Simulation summary

[r2SCAN] Pd15 Sb1 Y4 (space group P4/mmm, no. 123): states at the Fermi level = 0.24 per eV per atom
[r2SCAN] Al4 Au1 Ba3 (space group Pmmn, no. 59): states at the Fermi level = 0.36 per eV per atom
[r2SCAN] Mn1 Ni6 V1 (space group P4/mmm, no. 123): states at the Fermi level = 0.61 per eV per atom
[r2SCAN] Ca3La2Pd4 (space group P21/c): states at the Fermi level = 0.44 per eV per atom
[r2SCAN+rVV10] Pd1 Rb1 Te1 (space group C2/m, no. 12): states at the Fermi level = 0.32 per eV per atom
[r2SCAN] Ir3 Nb1 O12 Rb2 (space group C2, no. 5): states at the Fermi level = 0.23 per eV per atom
[r2SCAN] Ba1 Ge1 Pd2 (space group Cmcm, no. 63): states at the Fermi level = 0.41 per eV per atom
[r2SCAN] Ca2 Ir3 Ru1 Si4 (space group P-4m2, no. 115): states at the Fermi level = 0.41 per eV per atom
[r2SCAN] Al1 Co2 Y6 (space group Immm, no. 71): states at the Fermi level = 0.70 per eV per atom
[r2SCAN] As1 C2 Sc4 (space group Cmcm, no. 63): states at the Fermi level = 0.17 per eV per atom
[r2SCAN] Co4Ge5 (space group P21/m): states at the Fermi level = 0.22 per eV per atom
[r2SCAN] Al2 Cu1 Sr1 (space group Cmcm, no. 63): states at the Fermi level = 0.40 per eV per atom
[r2SCAN] Sc1 Sr1 Zn17 (space group R3m, no. 160): states at the Fermi level = 0.25 per eV per atom
[r2SCAN] Al1 Mo3 V2 (space group C2/m, no. 12): states at the Fermi level = 0.72 per eV per atom
[r2SCAN] Ba2 Ir1 O6 Sc1 (space group Fm-3m, no. 225): states at the Fermi level = 0.28 per eV per atom
[r2SCAN] Cu1 In2 Mg1 (space group Cmcm, no. 63): states at the Fermi level = 0.24 per eV per atom
[r2SCAN] As1 Au3 Ca4 (space group I4/mmm, no. 139): states at the Fermi level = 0.45 per eV per atom
[r2SCAN] Al1 Cu1 (space group P2_12_12_1, no. 19): states at the Fermi level = 0.25 per eV per atom
[r2SCAN] Ni3B (space group Cmcm): states at the Fermi level = 0.62 per eV per atom
[r2SCAN] RhGaSn (space group F-43m): states at the Fermi level = 0.50 per eV per atom
[r2SCAN] Cr2Mn21C6 (space group P1): states at the Fermi level = 0.45 per eV per atom
[r2SCAN] Al1 Ni1 Y1 (space group P-62m, no. 189): states at the Fermi level = 0.78 per eV per atom
[r2SCAN] Al1 Cr1 Zn2 (space group P4/mmm, no. 123): states at the Fermi level = 0.28 per eV per atom
[r2SCAN] Cu2 Pt8 Rh3 (space group P-1, no. 2): states at the Fermi level = 1.40 per eV per atom